First-principles data

Crystal	Symmetry	System	Method	Remark	Result
cubic cesium lead bromide	No. 221	[001], [110] shear strain component = +5.4%	DFT (PBEsol)	-	mean nearest-neighbour distance 3.167 Å; shortest Cs nearest-neighbour distance 4.077 Å; maximum first-shell bond length around cesium 4.236 Å
FeCo4Ni3	No. 156	[11-20], [1-100] shear strain component = +3.6%	DFT (PBEsol)	-	mean nearest-neighbour distance 2.413 Å; shortest Ni nearest-neighbour distance 2.414 Å; maximum first-shell bond length around nickel 2.490 Å
AgTlTe	No. 62	biaxially strained by +1.6% in the (001) plane, cell otherwise fixed	DFT (PBE)	-	mean nearest-neighbour distance 3.044 Å; shortest Ag nearest-neighbour distance 2.861 Å; maximum first-shell bond length around silver 3.604 Å
BaCaVO4	No. 107	in the unit cell of SrCaVO4	DFT (PBEsol)	-	mean nearest-neighbour distance 2.046 Å; avg. NN distance at the Ba site (9 neighbors) 2.637 Å
cubic perovskite lanthanum aluminate	-	under uniaxial strain of +1.6% in the [111] direction, other dimensions fixed	DFT (r2SCAN)	-	mean nearest-neighbour distance 2.057 Å; shortest Al nearest-neighbour distance 1.902 Å; maximum first-shell bond length around aluminum 1.902 Å
Pt3PdSi4	No. 6	biaxially strained by +2.25% in the (010) plane, cell otherwise fixed	DFT-LDA	-	mean nearest-neighbour distance 2.433 Å; shortest Pt nearest-neighbour distance 2.424 Å; maximum first-shell bond length around platinum 2.967 Å
TaHfWC3	No. 107	in the unit cell of TaNbWC3	DFT (PBE)	-	mean nearest-neighbour distance 2.205 Å; avg. NN distance at the Hf site (6 neighbors) 2.236 Å
MoSe2 (molybdenum diselenide)	-	two-dimensional crystal, in the unit cell of MoS2	DFT (PBE)	-	mean nearest-neighbour distance 2.518 Å; thickness excluding van der Waals radii 3.443 Å; avg. NN distance at the Se site (3 neighbors) 2.518 Å
Ge2Si	P3m1	+4.5% biaxial strain in the (0001) plane, other dimensions held	DFT (PBEsol)	-	mean nearest-neighbour distance 2.458 Å; shortest Si nearest-neighbour distance 2.436 Å; maximum first-shell bond length around silicon 2.506 Å
WS2 (tungsten disulfide)	No. 194	[11-20], [0001] shear strain component = +4.5%	PBE+D3(BJ)	-	mean nearest-neighbour distance 2.405 Å; shortest S nearest-neighbour distance 2.405 Å; maximum first-shell bond length around sulfur 2.409 Å
LiMg6InO8	No. 123	in the unit cell of LiMg6GaO8	DFT (PBE)	-	mean nearest-neighbour distance 2.052 Å; avg. NN distance at the In site (6 neighbors) 2.115 Å
PtSe2 (platinum diselenide)	-	two-dimensional crystal, strained +1.2% along both in-plane axes	DFT (PBE)	-	mean nearest-neighbour distance 2.538 Å; thickness excluding van der Waals radii 2.567 Å; shortest Se nearest-neighbour distance 2.538 Å; maximum first-shell bond length around selenium 2.538 Å
ordered MoS0.5Se0.75Te0.75	No. 6	under uniaxial strain of +1.5% in the [100] direction, other dimensions fixed	PBE+D3(BJ)	-	mean nearest-neighbour distance 2.560 Å; shortest Se nearest-neighbour distance 2.517 Å; maximum first-shell bond length around selenium 2.654 Å
GaTe	-	sheet	DFT (PBEsol)	-	mean nearest-neighbour distance 2.544 Å; thickness excluding van der Waals radii 4.970 Å; a 4.052 Å; avg. NN distance at the Te site (3 neighbors) 2.663 Å
Ba2InNbO6	P4/mmm	+1% biaxial strain in the (001) plane, other dimensions held	DFT (PBE)	-	mean nearest-neighbour distance 2.213 Å; shortest In nearest-neighbour distance 2.106 Å; maximum first-shell bond length around indium 2.323 Å
ordered Ba0.5Sr0.5ZrO3	No. 123	-	DFT (PBEsol)	doubtful	mean nearest-neighbour distance 2.239 Å; cell parameter along the c axis 8.302 Å; avg. NN distance at the Zr site (6 neighbors) 2.076 Å